## Zr-Co-Sn compound Zr2Co3Sn in P6_3/mmc
DFT (r2SCAN) results
states at Fermi level with spin-orbit coupling: 0.51 per eV per atom

## Mg2Au2In in P4/mbm
DFT (r2SCAN) results
mean Bader charge (Mg): 1.61 e
mean Bader charge (Au): -1.66 e
mean Bader charge (In): 0.10 e

## Ti6Ge2Sb in P-62m, 121Sb Mössbauer spectrum
DFT (r2SCAN) results
isomer shift against InSb (Sb): 2.15 mm/s
quadrupole coupling (Sb): 2.85 mm/s
field gradient Vzz (Sb): -6.51 ×10²¹ V/m²
field gradient's asymmetry (Sb): 0.00

## C8H16B2CaN4 in Ccce
r2SCAN+rVV10 results
electron mass within layers: 8.0 m_e
electron density of states mass: 4.3 m_e
effective density of conduction states at 300 K: 2.3e+20 per cm³
distance to the next conduction band: 0.00 eV
hole mass: 3.8 m_e
hole mass within layers: 3.9 m_e

## La6Sb3P2Te in C2/m
r2SCAN+rVV10 results
mean Bader basin volume (La): 23.8 Å³
mean Bader basin volume (Sb): 43.3 Å³
mean Bader basin volume (P): 35.5 Å³
mean Bader basin volume (Te): 41.3 Å³

## Sr-Pd-Ag-Ga compound Sr2Pd3AgGa4 in P-4m2
DFT (r2SCAN) results
mean Bader basin volume (Sr): 18.7 Å³
mean Bader basin volume (Pd): 24.2 Å³
mean Bader basin volume (Ag): 22.0 Å³
mean Bader basin volume (Ga): 18.0 Å³

## Sc4AsS4 in I4/m
DFT (r2SCAN) results
field gradient Vzz (Sc): 1.05 ×10²¹ V/m²
field gradient's asymmetry (Sc): 0.56
quadrupole coupling size (Sc): 5.60 MHz
highest NQR line (Sc): 1.16 MHz
field gradient Vzz (As): 8.71 ×10²¹ V/m²
field gradient's asymmetry (As): 0.00

## C24H16N2 in Cm
r2SCAN+rVV10 results
field gradient Vzz (N): -9.70 ×10²¹ V/m²
field gradient's asymmetry (N): 0.24
quadrupole coupling size (N): 4.79 MHz
highest NQR line (N): 3.88 MHz

## silver copper indium telluride (AgCuIn2Te4) in I-4
GW (G0W0 from r2SCAN) results
quasiparticle weight at valence top: 0.71
quasiparticle weight at conduction bottom: 0.75

## (H3O)2SnCl6·8H2O in P2_1/c
r2SCAN+rVV10 results
mean Bader basin volume (Sn): 12.4 Å³
mean Bader basin volume (O): 18.1 Å³
mean Bader basin volume (H): 1.8 Å³
mean Bader basin volume (Cl): 31.3 Å³

## Zn-Ga-Al compound Zn2GaAl4 in R-3m
DFT (r2SCAN) results
mean Bader charge (Zn): -0.37 e
mean Bader charge (Ga): -0.39 e
mean Bader charge (Al): 0.28 e

## Ca-Rh-Ag compound Ca8Rh2Ag in Cm
DFT (r2SCAN) results
elastic constant (C46): 1.8 GPa